Computed values

Crystal; Case; Method; Remark; Result
amorphous InGaZnO4 cooled from the melt at 3 K/ps; "In atom (neighbours O at 2.05, 2.07, 2.13, 2.30, 2.39 and 2.51 Å; nearest metal Zn at 2.94 Å; 2.57 Å from the defect) at an O vacancy (charge +2; the missing O was bonded to 3 In; nearest metals In at 2.3 Å, In at 2.6 Å, In at 2.7 Å, Ga at 2.8 Å and Ga at 3.1 Å)"; r²SCAN; "such values missed their lab check, which had only other elements; a learned potential made the glass; the sign means little, as η is near 1"; "C_Q (e²qQ/h) of ¹¹⁵In 355 MHz; electric field gradient asymmetry parameter 0.94"
the gas-phase dissociative ionization e⁻ + SiMe2(NMe2)2 → SiMe(NMe2)2 + CH3⁺ + 2 e⁻; -; CCSD(T)//ωB97X-D3(BJ); not checked against measurements; thermochemical threshold at 0 K 13.72 eV
Si(111) capped by a monolayer of Cl, one on each topmost Si; etch step (*Si)3SiCl + HF(g) → (*Si)2SiClF + *SiH (HF breaking the Si-Si back bond), 1.15 nm² surface cell; RPBE//r2SCAN+rVV10; "r2SCAN+rVV10 missed its lab check on barriers; a higher saddle may lie on the way; other bonds change too"; "reaction barrier with respect to the adsorbed reactant 2.65 eV; energy of the transition state relative to the isolated reactants 2.66 eV; reverse activation barrier, Ea,rev 1.78 eV"
rupture of the Zr–N linkage of Zr(OH)3-NHZr(OH)3, a molecular model of the oxidised zirconium nitride surface, by the F⁻ anion in aqueous medium; 3 additional explicit water molecules, 1 M etchant, pathway in which the metal first binds the incoming group; ωB97M-V/SMD//B3LYP-D4; "this method missed its lab check; the metal has fewer neighbors than in many solids, so may react far more easily than its film; the metal may hold too few waters; ωB97M-V's barriers on metals are below measured ones; forms with a further bridge, which can be much lower, were left out"; "Gibbs free energy of activation ΔG‡ at 25 °C for the greatest climb from the reactants or any previously reached minimum 58.2 kJ mol⁻¹; log10(k_Eyring/s⁻¹) per bond at 25 °C with 1 mol/L etchant 2.6"
potassium–selenium neutral-atom pair in isolation; pair energy minus the sum of the isolated-atom energies, lowest state found; scalar-relativistic LDA; not checked against measurements; "energy relative to the separated atoms at R = 1.1 Å 75.97 eV; energy relative to the separated atoms at R = 1.2 Å 49.46 eV; energy relative to the separated atoms at R = 1.3 Å 32.42 eV; energy relative to the separated atoms at R = 1.4 Å 21.52 eV; energy relative to the separated atoms at R = 1.5 Å 14.44 eV; energy relative to the separated atoms at R = 1.6 Å 9.469 eV"
gaseous InO(OH); name: hydroxooxoindium; ωB97M-V//ωB97X-D3(BJ); -; "ΔE_relax (cation, neutral geometry → cation geometry) -0.21 eV; energy of the optimised anion relative to the vertically formed anion -0.89 eV"
HfF4 adsorbed on amorphous Si3N4 with 4.3 NH2 and 4.3 NH per nm²; coverage 0.86 per nm², intact; r2SCAN+rVV10; "one small patch, and a learned potential made the glass; the surface is metastable, as it has a lower form"; "adsorbate charge state from Bader charge analysis (net charge, electron gain negative) -0.20 e; vacuum level shift ΔE_vac due to adsorption 1.43 eV"
tetragonal HfO2 (P42/nmc) whose cation sites are 6.25% Al and 3.12% Si and whose O sites are 1.56% vacant for charge compensation; cell and ions relaxed to zero stress, single Hf29Al2SiO63 SQS cell; r²SCAN; "the same calculation in r2SCAN+rVV10 missed its lab check; the tetragonal cell is distorted, and is tetragonal only on average"; relative energy with respect to the ferroelectric Pca2_1 phase -31.8 meV per formula unit